When Li substituting for Mg in orthorhombic W2MgO6 [#31] (1 in every 4 substituted) is calculated with r2SCAN, the density of states within about 0.4 eV of the Fermi energy is 0.296 states/eV per atom.

We ran r2SCAN on Pt substituting for Ir in rhombohedral Zn2IrSr [#160] (1 in every 8 substituted) (remark: doubtful) and found that its density of states within about 0.4 eV of the Fermi energy is 0.427 states/eV per atom.

When orthorhombic ordered LaAs0.8Sb0.2 [#71] is calculated with BEEF-vdW, the density of states within about 0.4 eV of the Fermi energy is 0.169 states/eV per atom.

We ran PBEsol on neutral antisite Ta on the vanadium sublattice (site 1 of 2) in rhombohedral V2TaTiO6 [#146] (40-atom supercell) and found that its density of states within about 0.4 eV of the Fermi energy is 0.444 states/eV per atom, its spin polarization around the Fermi energy is 16.01 %, its net magnetic moment of the simulation cell (spin only) is 13.18 μB and its largest atomic spin magnetic moment is 1.409 μB.